Relaxed structures from a DFT study of interstitial O near the interface of amorphous Al2O3 on amorphous SiO2

They can include metastable forms and reference structures, such as a clean host or a free molecule. Learned potentials proposed many of the starting structures, and made any amorphous part.

A periodic cell (Al104O297Si70, charge -1, net moment 1 μB), relaxed in HSE06:
471
Lattice="11 11 0 -11 11 0 0 0 24.3453" pbc="T T T"
Al 2.319 8.326 0.074
Al 5.354 11.948 0.094
Al 2.475 13.841 0.078
Al 2.39 19.569 0.064
Al 2.514 2.903 0.227
O 2.836 6.302 0.234
Si -3.884 7.359 0.221
Al -5.655 11.97 0.177
O 2.936 17.134 0.244
Si 7.112 7.391 0.344
O -6.788 8.613 0.295
Si -2.105 5.095 0.425
O 4.121 8.664 0.353
O 1.004 12.913 0.35
O 1.078 1.925 0.46
O 4.057 13.092 0.463
Si -2.136 16.112 0.473
O 2.29 10.237 0.599
O -6.919 13.151 0.594
Al 5.985 15.758 0.552
O -8.455 10.278 0.706
Al -5.026 15.802 0.657
Al -9.964 11.182 0.836
Al 0.794 11.176 0.761
Al -0.483 2.749 0.906
Al -0.519 13.768 0.855
O -3.369 4.313 1.143
O -4.966 6.489 1.122
O -1.548 12.471 1.237
O 9.415 12.502 1.217
O -3.38 15.326 1.215
O 6.043 6.524 1.256
Al -1.203 7.734 1.266
O -2.97 8.247 1.27
O 8.105 8.255 1.333
Al -1.137 18.69 1.265
O -1.428 5.99 1.632
Al 3.768 10.004 1.56
O 1.878 18.947 1.649
O 1.752 7.901 1.705
O 5.14 11.109 1.69
O 2.587 14.605 1.714
O -1.451 16.976 1.696
O 2.623 3.719 1.836
Al -6.911 9.745 1.787
O -5.831 11.151 1.768
Al 2.363 17.254 1.9
Al 2.356 6.241 1.989
O 5.411 15.047 2.043
Al 4.136 13.897 2.118
O -5.597 15.114 2.148
Al -6.85 13.946 2.266
O -0.099 3.516 2.444
O -0.133 14.533 2.389
O -10.326 10.767 2.536
O 0.564 10.781 2.509
Al -2.527 12.249 2.607
Al 8.507 12.222 2.615
O -0.449 19.433 2.633
O -5.383 8.526 2.695
O -0.578 8.501 2.657
Al -5.643 6.766 2.822
Al -3.684 9.078 2.82
O -3.51 10.805 2.818
O 7.497 10.782 2.826
Al 7.432 9.031 2.927
Al 1.202 9.109 2.896
Al 1.304 20.093 2.909
Al -3.9 4.079 2.975
Al -0.704 5.119 3.026
O 1.164 5.493 3.04
Al 5.419 6.713 3.011
O 1.198 16.487 2.985
O 5.838 8.383 3.08
O 3.06 9.728 3.131
O -3.953 13.245 3.081
O 7.061 13.223 3.098
Al 1.475 14.626 3.138
Al -3.895 15.078 3.08
Al -0.733 16.082 3.082
O 3.659 6.398 3.234
Al 5.907 11.789 3.227
O 3.65 17.392 3.164
Al 1.483 3.642 3.291
O -7.906 9.729 3.253
Al -5.107 11.847 3.301
O 4.356 12.87 3.517
O -2.295 4.381 3.691
O -6.581 12.97 3.693
O -4.67 5.665 3.83
O 1.513 12.93 3.844
O -2.273 15.315 3.792
Al 0.382 0.771 3.94
O 1.681 1.934 3.903
Al 0.209 11.782 3.914
O 9.669 12.304 3.963
O -1.46 12.367 4.022
O -4.656 16.546 4.012
O -2.787 8.318 4.104
O -2.572 19.341 4.173
O -0.896 6.252 4.345
Al -0.908 7.978 4.382
O 2.743 14.93 4.354
O -0.836 17.201 4.407
Al -0.78 18.93 4.384
O 2.774 4.019 4.484
O 0.925 8.505 4.547
Al 3.874 10.096 4.64
O -5.499 10.691 4.606
O 0.972 19.51 4.553
O 5.52 10.764 4.65
Al 2.923 16.646 4.726
Al 3.009 5.711 4.838
Al -7.175 10.18 4.789
Al 3.053 13.117 4.797
Al -7.837 13.297 5.054
Al -1.42 2.318 5.395
O 0.007 3.322 5.396
Al -1.931 5.195 5.36
O 0.153 10.827 5.449
O 2.877 11.331 5.411
O -0.236 14.449 5.417
O -10.728 10.857 5.494
Al -1.655 13.404 5.472
Al -1.822 16.113 5.499
O 3.555 8.664 5.636
Al -4.854 5.907 5.667
O -8.005 11.501 5.65
O 4.35 16.427 5.713
O -7.513 8.759 5.755
O 4.404 5.661 5.864
Al 7.927 8.121 5.896
Al -3.228 8.177 5.857
Al -4.764 16.861 5.857
O -3.091 6.343 6.021
Al 1.841 8.265 5.991
Al 1.815 19.263 6.043
O -2.426 3.573 6.057
O -3.082 10.012 6.115
Al -4.566 10.954 6.134
O -3.001 17.309 6.065
O 1.973 17.514 6.06
O 1.941 6.532 6.158
O -5.018 7.662 6.158
O -1.272 8.329 6.193
O 7.998 9.959 6.16
Al 6.511 10.928 6.182
O -4.457 12.632 6.232
O -2.69 14.62 6.221
O 6.118 7.648 6.268
O -1.095 19.31 6.253
Al -1.374 10.407 6.456
Al 9.72 10.366 6.496
Al 1.553 11.075 6.518
O 6.63 12.567 6.529
O 3.513 13.581 6.457
O 6.217 15.325 6.589
Al -9.395 11.112 6.651
O 9.545 12.199 6.74
Al 4.522 14.991 6.744
O -0.804 5.496 6.783
O -1.497 12.23 6.763
O -7.498 13.947 6.764
Al 4.708 8.43 6.947
O -0.641 16.508 6.855
Al -0.059 3.96 7.013
Al 7.282 14.026 7.049
Al 0.161 14.992 7.02
Al -6.416 8.353 7.104
O -5.493 9.942 7.169
O 5.552 9.946 7.211
Al -4.036 13.994 7.178
O -4.953 15.533 7.183
Al 4.258 4.572 7.328
O -9.409 9.488 7.423
O 1.681 9.486 7.352
O 1.823 15.277 7.508
O 1.293 12.405 7.62
O 1.499 4.258 7.7
Al -1.349 6.902 7.714
O 1.266 1.431 7.754
Al -0.967 17.967 7.762
Al 1.747 5.97 7.93
Al 2.151 17.03 7.878
O 3.854 17.848 7.889
Al 2.624 13.755 8.114
O -0.986 10.442 8.206
Al 2.441 2.835 8.301
O 3.482 5.972 8.328
O 10.1 10.482 8.252
Al -0.456 12.306 8.298
Al -0.498 1.313 8.354
O -0.874 3.111 8.371
O -0.678 14.117 8.364
O 0.341 7.031 8.468
O -2.574 8.101 8.467
O 4.386 14.586 8.493
O 0.707 18.045 8.525
O -2.196 19.115 8.543
O 3.986 8.778 8.573
O -7.113 9.18 8.694
O 7.402 14.314 8.814
O -2.325 5.75 8.916
Al -5.482 9.975 8.917
O -4.263 13.615 8.917
O -2.106 16.684 8.904
Al 2.424 9.456 9.03
Al 5.694 9.63 8.965
Al -8.753 9.419 9.142
Al -2.334 9.743 9.122
O -6.961 14.734 9.078
O 7.288 10.438 9.247
O -3.825 10.686 9.187
Al -2.015 4.057 9.341
Al 8.89 9.716 9.275
Al -3.633 6.892 9.43
Al -3.196 17.957 9.413
Al 5.818 14.798 9.517
Al 4.313 17.374 9.534
O -5.072 5.595 9.556
O 6.269 7.931 9.568
O -4.978 8.255 9.615
O 5.014 11.171 9.617
O -6.087 11.54 9.622
Al -1.188 15.321 9.568
O 2.713 16.607 9.608
O 2.09 13.753 9.814
Al -5.313 14.712 9.806
O 1.79 2.783 9.975
O 2.427 10.931 9.99
Al 3.627 5.4 10.116
O 1.658 5.549 10.099
O -8.729 10.896 10.104
O 0.334 15.946 10.121
O -0.248 1.087 10.212
Al 0.583 6.991 10.237
O -0.1 12.021 10.152
Al -4.434 12.159 10.194
O 1.846 8.28 10.305
O -5.435 16.368 10.32
Al 6.608 11.757 10.356
Al 0.724 17.722 10.421
O 1.978 19.189 10.514
O -2.647 12.344 10.69
Al 1.962 15.379 10.703
O -1.776 9.997 10.761
O 8.208 12.39 10.761
O -1.141 4.187 10.874
O 9.335 9.998 10.915
Al -9.538 12.317 10.885
Al 1.666 12.39 10.866
O 5.837 13.625 10.893
Al -7.006 11.036 11.019
O -1.926 14.625 10.984
O -0.729 18.491 11.026
O 3.957 6.913 11.118
Al 5.839 7.023 11.15
O -0.783 7.45 11.145
Al 4.028 10.892 11.062
Si -1.303 11.467 11.127
O -3.237 17.719 11.147
Al 1.333 4.063 11.235
O -6.68 7.005 11.225
O -3.427 7.24 11.184
Si 9.507 11.552 11.191
O -5.05 13.772 11.283
Al -5.153 8.039 11.41
Si 2.903 8.049 11.605
O -6.874 9.372 11.552
O 3.133 4.258 11.726
Si -7.853 8.098 11.68
O 3.691 9.376 11.824
O 5.807 11.033 11.815
O -5.087 11.23 11.807
O 3.244 14.954 11.782
O -3.423 4.085 12.01
O 1.492 16.936 11.958
Si -1.886 18.069 12.041
Si -2.051 7.321 12.114
O -7.992 12.037 12.084
O 3.176 12.045 12.091
O 0.838 2.467 12.246
Si -1.863 4.431 12.318
O 0.938 13.213 12.29
Si 6.386 14.095 12.407
O 0.715 5.153 12.502
Si -1.964 15.2 12.503
O 6.015 7.9 12.661
O -1.032 11.653 12.683
O 9.955 11.819 12.72
O -1.386 16.678 12.707
O 1.958 7.479 12.771
Si -4.713 14.29 12.813
O -1.919 5.921 12.904
O -3.509 15.316 12.911
O -4.952 8.305 13.075
O -2.324 8.465 13.223
O 2.603 18.829 13.168
O -2.385 19.095 13.183
Si -0.357 2.15 13.332
Si 3.496 4.131 13.32
O 6.851 12.812 13.298
Si -0.242 12.933 13.332
Si 3.682 14.991 13.296
O 5.314 14.954 13.254
O -1.345 3.403 13.436
Si 6.163 11.33 13.365
Si -4.889 11.464 13.407
O -5.908 15.17 13.432
Si 1.452 6.118 13.532
O -1.195 14.212 13.495
Si 1.925 17.351 13.462
O -4.327 12.965 13.644
Si 7.102 8.471 13.686
Si -7.791 12.148 13.707
Si 3.331 12.121 13.726
O 7.047 10.109 13.906
Si -3.737 8.804 13.973
O -7.926 13.723 14.031
O 3.036 16.303 14.024
O 2.769 5.338 14.117
O -3.907 10.42 14.142
O -6.379 11.469 14.071
O 4.763 11.489 14.149
O 3.234 13.675 14.156
O 2.241 11.203 14.478
O -8.92 11.28 14.452
O 0.718 17.506 14.527
O 0.449 6.582 14.692
O 0.058 1.816 14.848
O 0.081 12.537 14.857
O 6.887 7.836 15.158
O -3.765 8.052 15.392
Si 1.132 11.576 15.593
Si -10.008 11.718 15.567
Si 0.071 17.575 16.008
O 0.19 21.459 16.122
Si -0.125 6.589 16.184
O 0.446 10.26 16.192
O -1.127 16.514 16.303
O -0.543 19.041 16.321
O -1.286 5.484 16.44
O -0.755 8.035 16.55
Si 6.83 7.89 16.755
O -9.239 12.384 16.792
O 1.83 12.359 16.794
Si -4.085 7.971 16.96
O 1.245 17.278 17.062
O 1.107 6.293 17.171
O -5.589 7.446 17.231
O 7.054 9.463 17.203
Si -0.3 20.368 17.203
O 5.414 7.29 17.256
Si -0.262 9.362 17.322
O -3.148 17.803 17.378
O -3.852 9.504 17.506
O -3.262 6.748 17.627
O 8.152 12.197 17.589
O -2.82 12.285 17.569
Si -2.098 16.61 17.615
O 1.626 3.782 17.689
O 1.752 14.778 17.666
Si -2.213 5.538 17.776
O -2.747 15.108 17.842
O -7.806 8.37 17.926
O -2.846 4.026 17.967
O 3.23 8.343 17.968
O 9.41 9.934 17.975
Si 7.945 10.586 18.004
Si 1.834 2.259 18.118
O -1.452 10.148 18.055
Si -2.948 10.72 18.134
Si 1.888 13.25 18.107
Si 1.901 16.302 18.148
Si 1.82 5.294 18.196
O 3.386 5.703 18.185
O 3.461 16.741 18.188
Si 4.219 7.097 18.286
Si -6.769 7.174 18.271
O 0.722 20.044 18.401
O 0.721 8.934 18.519
Si -2.96 13.637 18.52
Si 8.011 13.52 18.59
O -7.71 13.044 18.786
O 3.312 13.002 18.838
O -1.234 17.153 18.885
O -1.287 6.065 18.999
Si -8.799 9.033 19.001
Si 2.224 8.989 19.047
O 0.76 1.725 19.228
O 0.76 12.761 19.185
O -4.446 13.425 19.171
O -8.366 10.543 19.275
O 2.615 10.515 19.288
O 6.551 13.263 19.276
O 7.245 10.712 19.467
O -3.583 10.959 19.615
O 1.127 16.393 19.58
O 1.117 5.363 19.663
O -1.908 2.432 19.814
O 4.709 7.152 19.846
O -6.295 7.264 19.833
O -1.925 13.535 19.78
Si -7.634 11.838 19.865
Si 3.321 11.804 19.926
O -6.111 11.474 20.081
Si 6.35 11.891 20.139
Si -4.636 12.098 20.108
Si -0.322 16.829 20.191
Si -0.336 5.773 20.275
O 4.822 11.43 20.252
O 2.338 19.138 20.347
O 2.379 8.107 20.392
Si 0.859 1.396 20.828
Si 0.787 12.452 20.79
O -1.25 15.773 20.98
O -1.208 4.678 21.063
Si 3.688 7.445 21.076
Si -7.337 7.52 21.06
Si -1.409 3.117 21.208
O -8.538 12.299 21.157
O 2.368 12.263 21.178
Si -1.42 14.209 21.174
O -10.874 11.059 21.334
O -0.061 11.178 21.268
O -0.024 17.892 21.345
O -0.076 6.864 21.399
O 0.069 13.679 21.546
O 0.059 2.554 21.613
O -4.456 12.494 21.634
O 6.745 12.127 21.651
O 3.396 17.201 21.944
O 3.352 6.141 21.953
O 4.386 8.52 22.049
O -6.677 8.655 22.002
O -1.105 9.029 22.066
O -1.044 20.003 22.209
O -2.497 2.864 22.372
O -2.456 13.895 22.371
Si -0.949 10.568 22.495
Si -0.049 7.919 22.611
Si 10.251 10.526 22.607
Si 0.014 18.847 22.64
O -2.381 11.297 22.652
O 8.873 11.323 22.821
Si 7.773 12.489 22.82
Si -3.337 12.591 22.779
O 1.477 8.334 22.939
O 1.534 19.3 22.965
O 2.538 14.974 23.16
O 2.497 4.023 23.299
Si 3.416 5.331 23.348
Si -5.918 9.119 23.319
Si 3.46 16.284 23.285
Si 5.032 9.096 23.374
O -5.805 10.686 23.394
O 5.055 10.669 23.352
O -4.513 8.309 23.463
O 5.004 15.815 23.527
O 6.463 8.374 23.628
O -6.051 15.908 23.663
O -2.99 6.172 23.883
O -0.24 10.547 23.924
O -3.033 17.202 23.957
O 0.024 21.493 24.006
O -0.609 7.451 24.051
O 6.876 12.685 24.142
O -0.537 18.306 24.062
O -1.009 4.093 24.25
O -4.154 12.764 24.156
O -1.065 15.12 24.235

A periodic cell (Al104O297Si70, charge -2), relaxed in HSE06:
471
Lattice="11 11 0 -11 11 0 0 0 24.3453" pbc="T T T"
Al 2.357 8.294 0.091
Al 5.338 11.932 0.122
Al 2.47 13.851 0.131
Al 2.375 19.329 0.084
Al 2.489 2.862 0.197
O 2.856 6.26 0.231
Al -5.65 11.949 0.159
O 2.846 17.256 0.2
Si -3.884 7.337 0.272
O 1.054 1.883 0.439
Si -2.117 5.062 0.431
Si 7.101 7.345 0.356
O -6.812 8.611 0.353
O 4.16 8.629 0.356
O 1.029 12.887 0.42
O 4.031 13.075 0.507
Si -2.127 16.069 0.5
O -8.589 10.186 0.647
O -6.938 13.106 0.558
Al 5.971 15.737 0.57
O 2.35 10.188 0.651
Al -5.023 15.754 0.651
Al -10.073 11.128 0.789
Al 0.864 11.133 0.8
Al -0.507 2.709 0.894
Al -0.512 13.724 0.903
O -3.381 4.282 1.143
O -4.971 6.459 1.154
O 6.017 6.474 1.244
O 9.395 12.458 1.214
O -3.375 15.29 1.236
Al -1.178 7.685 1.275
O -2.94 8.209 1.301
O -1.567 12.447 1.262
Al -1.182 18.676 1.312
O 8.059 8.2 1.381
O -1.419 5.945 1.631
Al 3.815 9.912 1.646
O 1.801 7.852 1.719
Al -7.126 9.872 1.678
O -5.864 11.104 1.738
O 5.139 11.078 1.705
O 2.591 14.663 1.746
O -1.418 16.94 1.705
O 1.79 18.861 1.699
O 2.606 3.668 1.812
Al 2.348 17.183 1.947
Al 2.362 6.178 1.989
O 5.406 15.006 2.045
O -5.596 15.045 2.131
Al -6.866 13.899 2.235
Al 4.119 13.885 2.175
O -0.113 3.475 2.421
O -0.12 14.505 2.426
O -10.382 10.704 2.507
O 0.593 10.709 2.528
Al -2.519 12.196 2.647
Al 8.483 12.177 2.616
O -0.528 8.423 2.667
O -0.532 19.417 2.697
O 7.485 10.732 2.841
O -3.516 10.752 2.822
Al -5.624 6.699 2.884
O -5.266 8.394 2.887
Al -3.636 9.009 2.891
Al 1.239 9.039 2.931
Al 1.238 20.034 2.931
Al -3.905 4.028 2.994
Al -0.711 5.069 3.033
O 1.169 5.434 3.041
Al 5.392 6.665 2.998
Al 7.387 8.986 2.986
O 5.777 8.345 3.057
O -3.955 13.19 3.109
O 7.045 13.177 3.096
Al -3.893 15.029 3.09
Al -0.727 16.053 3.115
O 1.207 16.443 3.084
O 3.65 6.312 3.244
O 3.086 9.648 3.215
O -7.935 9.674 3.219
Al 1.473 14.571 3.21
O 3.651 17.324 3.167
Al 1.457 3.579 3.273
Al 5.888 11.747 3.255
Al -5.11 11.772 3.279
O 4.363 12.837 3.554
O -6.611 12.881 3.63
O -2.289 4.328 3.678
O 1.563 12.85 3.826
O -2.27 15.274 3.812
Al 0.325 0.691 3.927
O 1.619 1.853 3.857
O -4.688 5.548 3.864
Al 0.261 11.699 3.943
O -1.408 12.304 4.03
O 9.64 12.275 3.963
O -4.653 16.522 3.979
O -2.693 8.295 4.159
O -2.659 19.292 4.26
O -0.879 6.193 4.352
Al -0.868 7.919 4.418
O 2.769 14.866 4.387
O -0.86 17.173 4.431
O 2.748 3.903 4.47
Al -0.85 18.904 4.453
O 0.943 8.455 4.579
O -5.503 10.665 4.616
O 5.506 10.687 4.643
O 0.937 19.466 4.58
Al 2.89 16.6 4.743
Al 2.955 5.609 4.848
Al -7.152 10.047 4.765
Al 3.885 9.973 4.771
Al 3.068 13.045 4.85
Al -7.892 13.124 4.95
Al -1.444 2.304 5.392
O -0.036 3.338 5.368
Al -1.923 5.141 5.369
O -0.083 14.336 5.44
O -10.781 10.8 5.492
O 0.178 10.777 5.488
O 2.887 11.265 5.487
Al -1.522 13.326 5.488
Al -1.851 16.097 5.515
O -8.07 11.351 5.552
Al -4.856 5.844 5.696
O -7.509 8.634 5.737
O 4.325 16.416 5.731
O 4.388 5.449 5.821
O 3.54 8.562 5.775
Al -4.777 16.808 5.83
Al -3.182 8.096 5.91
O -2.494 3.527 6.037
O -3.107 6.275 5.961
Al 7.858 8.085 6.035
Al 1.825 8.175 6.043
O 1.915 6.437 6.14
O -3.058 9.933 6.144
Al -4.543 10.873 6.146
O -3.03 17.269 6.062
O 1.923 17.453 6.088
Al 1.801 19.205 6.057
O -1.213 8.268 6.243
O 7.957 9.933 6.2
Al 6.454 10.861 6.19
O -4.999 7.575 6.261
O -4.372 12.533 6.337
O -2.51 14.541 6.257
O -1.134 19.278 6.298
O 6.049 7.511 6.464
Al -1.348 10.323 6.503
Al 9.678 10.336 6.508
O 6.559 12.515 6.486
O 3.488 13.556 6.514
Al 1.556 10.996 6.598
Al -9.421 11.055 6.631
O 9.526 12.179 6.731
O -7.463 13.651 6.652
O 6.164 15.287 6.65
O -0.826 5.466 6.795
O -1.469 12.17 6.803
Al 4.462 15 6.79
O -4.809 15.306 6.872
O -0.682 16.472 6.881
Al 0.002 3.977 6.995
Al 7.225 13.959 7.031
Al -6.521 15.113 6.985
Al -6.433 8.263 7.129
O -5.528 9.876 7.13
Al 0.116 14.953 7.058
Al 4.559 8.188 7.246
O 5.479 9.846 7.162
Al -3.837 13.886 7.215
O -9.395 9.443 7.43
O 1.613 9.389 7.427
O 1.595 4.263 7.584
O 1.77 15.237 7.574
O 1.26 1.416 7.694
O 1.288 12.341 7.694
Al -1.25 6.837 7.822
Al -1.087 17.929 7.825
Al 2.062 16.994 7.917
O 3.778 17.763 7.94
Al 1.942 5.96 7.997
O 3.651 6.683 8.132
Al 2.519 2.873 8.212
O -0.939 10.384 8.241
Al 2.589 13.72 8.159
Al -0.488 1.292 8.313
O -0.835 3.108 8.343
O 10.044 10.448 8.256
Al -0.476 12.263 8.363
O -0.734 14.111 8.439
O -2.506 8.04 8.488
O -2.446 19.1 8.476
O 0.416 6.85 8.607
O 4.326 14.622 8.55
O 0.616 17.976 8.572
O 3.991 4.087 8.675
O -7.083 9.105 8.698
O 3.935 9.099 8.738
O 7.36 14.23 8.808
O -2.377 5.684 8.86
Al -5.444 9.916 8.879
Al 5.596 9.905 8.908
O -2.15 16.761 8.919
O -4.056 13.676 9.001
Al -8.708 9.423 9.15
Al 2.299 9.397 9.143
O -3.763 10.606 9.087
Al -2.265 9.666 9.175
Al 8.734 9.724 9.22
O 7.235 10.671 9.172
Al -2.044 4.006 9.288
Al -3.619 6.858 9.407
Al -3.517 17.888 9.383
Al 4.226 5.682 9.531
Al 5.803 14.795 9.522
O -5.108 5.579 9.586
O -4.908 8.243 9.607
O 6.187 8.283 9.632
O -5.997 11.503 9.552
Al -1.266 15.385 9.578
O -4.862 16.551 9.586
Al 4.221 17.257 9.578
O 4.986 11.423 9.681
O 2.574 16.585 9.691
O 2.031 2.742 9.916
O 2.104 5.502 9.88
O 2.061 13.702 9.855
O 2.329 10.841 10.144
O -8.663 10.928 10.053
Al -4.284 12.053 10.079
O -0.205 1.092 10.163
O -0.194 12.019 10.189
Al -4.19 14.999 10.174
O 0.215 15.887 10.282
Al 0.723 6.719 10.423
O 1.953 8.11 10.44
Al 6.625 11.905 10.416
Al 0.713 17.71 10.458
O 1.989 19.2 10.516
O -1.31 4.196 10.85
O -1.757 9.932 10.805
Al -9.484 12.335 10.844
O -2.735 12.379 10.847
O 8.244 12.492 10.841
Al 1.86 15.3 10.78
O 9.226 10.055 10.856
Al 1.559 12.332 10.87
O -2.481 15.158 10.914
O 4.32 6.788 11.049
Al -6.928 11.099 10.998
O 5.856 13.731 10.978
O -0.715 18.588 10.997
Al 1.812 4.103 11.108
O -0.73 7.438 11.07
Al 4.024 10.889 11.066
Si 9.534 11.588 11.149
O -6.683 7.011 11.213
O -3.385 7.163 11.175
Si -1.47 11.463 11.154
O -3.331 18.096 11.178
Al 5.883 7.82 11.321
Al -5.103 7.959 11.368
Si 3.168 7.883 11.54
O -6.853 9.412 11.519
O -5.038 14.344 11.521
O 4.091 9.186 11.565
Si -7.826 8.144 11.67
O -5.161 11.462 11.767
O 3.192 14.977 11.831
O 5.874 11.081 11.876
O 3.288 4.059 11.996
O 0.975 5.554 12.033
O 1.414 16.965 12.023
Si -1.907 18.315 12.014
O 0.921 2.599 12.138
Si -1.976 7.322 12.062
O -8.017 11.967 12.126
O -3.49 4.217 12.246
O 3.152 11.946 12.162
Si -1.903 4.453 12.321
O 0.957 13.287 12.251
Si 6.318 14.211 12.514
Si -2.143 15.452 12.537
O 10.103 11.85 12.645
O -0.997 11.664 12.688
O -1.516 16.9 12.72
O -1.777 5.945 12.89
O 2.468 7.45 12.926
O 6.091 8.216 12.971
O -4.918 8.353 13.004
Si -4.771 14.496 13.106
Si -0.239 2.213 13.234
O -2.284 8.454 13.184
Si -0.283 13.018 13.225
O -1.219 14.322 13.158
O 2.628 18.851 13.161
O -2.273 19.36 13.204
O 5.224 15.056 13.338
O -3.533 15.491 13.327
O -1.237 3.453 13.393
Si 1.566 6.178 13.439
Si 6.164 11.421 13.439
Si -4.876 11.557 13.37
O 6.765 12.931 13.405
Si 3.599 15.022 13.352
Si 1.884 17.413 13.492
Si 3.463 3.98 13.573
Si -7.773 12.002 13.749
O -4.396 13.054 13.739
Si 3.302 12.111 13.778
Si 7.291 8.722 13.886
Si -3.696 8.867 13.882
O -5.978 15.204 13.915
O -3.822 10.493 13.976
O 7.167 10.349 14.098
O -6.339 11.35 14.065
O 2.932 16.316 14.088
O 2.491 5.108 14.228
O 4.733 11.467 14.201
O -7.908 13.535 14.227
O 3.203 13.671 14.186
O 0.444 6.664 14.492
O -8.89 11.122 14.512
O 2.162 11.252 14.531
O 0.69 17.623 14.573
O 0.195 1.851 14.744
O 0.04 12.747 14.789
O 7.189 8 15.321
O -3.791 8.167 15.333
Si -9.988 11.717 15.542
Si 1.007 11.718 15.562
Si -0.088 6.642 16.019
Si 0.032 17.657 16.047
O 0.103 21.539 16.127
O 0.249 10.439 16.16
O -1.253 5.552 16.335
O -1.163 16.583 16.332
O -0.69 8.089 16.425
O -0.604 19.11 16.377
O -9.243 12.379 16.791
O 1.703 12.456 16.793
Si -4.099 8.027 16.895
Si 6.899 7.957 16.891
O 1.154 6.308 16.99
O 1.199 17.359 17.113
O 5.435 7.356 17.231
O -5.58 7.454 17.213
Si -0.316 20.446 17.231
Si -0.29 9.407 17.266
O 7.05 9.512 17.409
O -3.226 6.815 17.52
O -3.906 9.55 17.479
O 1.635 3.812 17.629
O -2.786 12.284 17.613
O 8.162 12.256 17.593
O -3.165 17.814 17.551
Si -2.174 5.61 17.679
O 1.69 14.852 17.685
Si -2.093 16.622 17.675
O -2.801 4.094 17.893
O -7.775 8.421 17.932
O -2.718 15.106 17.883
O 3.255 8.394 17.954
Si 1.824 2.294 18.088
Si 1.827 5.343 18.078
O 3.395 5.751 18.096
O 9.434 10.011 18.067
O -1.504 10.064 18.092
Si -2.969 10.713 18.149
Si 7.976 10.673 18.105
Si 1.826 13.32 18.113
Si 1.883 16.369 18.168
O 3.45 16.784 18.162
Si 4.232 7.136 18.254
Si -6.759 7.204 18.259
O 0.751 8.977 18.416
O 0.75 20.102 18.383
Si -2.938 13.636 18.561
Si 8.011 13.607 18.55
O -7.73 13.09 18.787
O 3.271 13.052 18.793
O -1.274 6.139 18.923
O -1.197 17.134 18.928
Si 2.227 9.028 19.017
Si -8.782 9.076 19
O 0.735 1.792 19.2
O 0.735 12.824 19.223
O -4.429 13.431 19.202
O 6.528 13.38 19.203
O -8.36 10.584 19.283
O 2.588 10.56 19.271
O 1.119 5.457 19.544
O -3.623 10.944 19.622
O 7.325 10.882 19.581
O 1.171 16.447 19.634
O -1.945 2.51 19.802
O 4.692 7.154 19.825
O -6.299 7.269 19.83
O -1.917 13.531 19.832
Si -7.66 11.893 19.876
Si 3.315 11.851 19.877
O -6.14 11.542 20.126
O 4.829 11.48 20.138
Si 6.328 12.044 20.123
Si -4.642 12.104 20.133
Si -0.324 5.838 20.201
Si -0.294 16.838 20.239
O 2.345 19.173 20.344
O 2.382 8.148 20.369
Si 0.808 1.447 20.798
Si 0.804 12.46 20.815
O -1.198 4.742 20.994
O -1.196 15.759 21.025
Si -7.348 7.515 21.055
Si 3.679 7.457 21.065
Si -1.432 3.19 21.192
O -8.593 12.339 21.15
O 2.399 12.307 21.159
Si -1.409 14.204 21.225
O 0.038 0.118 21.265
O 0.002 11.148 21.27
O -0.045 6.9 21.354
O -0.052 17.913 21.384
O 0.029 2.61 21.596
O 6.583 12.391 21.646
O 0.06 13.638 21.623
O -4.426 12.462 21.662
O 3.356 6.143 21.945
O 3.351 17.183 21.916
O 4.39 8.521 22.046
O -6.68 8.592 22.052
O -1.079 9.032 22.102
O -1.097 20.037 22.142
O -2.515 2.939 22.364
O -2.475 13.923 22.403
Si -0.891 10.57 22.515
Si 10.138 10.577 22.521
Si -0.024 7.905 22.617
O -2.309 11.328 22.664
O 8.734 11.359 22.666
Si -0.043 18.907 22.651
Si -3.308 12.586 22.803
Si 7.693 12.582 22.786
O 1.504 8.308 22.957
O 1.484 19.318 22.975
O 2.484 15.006 23.227
O 2.504 3.997 23.277
Si 3.428 5.304 23.332
Si 3.409 16.314 23.287
Si -5.938 9.09 23.367
Si 5.06 9.074 23.376
O 5.123 10.647 23.356
O -5.843 10.661 23.389
O -4.526 8.301 23.53
O 6.479 8.318 23.612
O -6.04 15.866 23.642
O 4.939 15.854 23.577
O -3 6.156 23.901
O -0.168 10.556 23.933
O -0.125 21.569 23.932
O -0.589 7.413 24.048
O -3.026 17.156 23.982
O 6.839 12.725 24.144
O -0.611 18.4 24.078
O -1.026 4.059 24.241
O -4.142 12.732 24.173
O -1.047 15.078 24.271
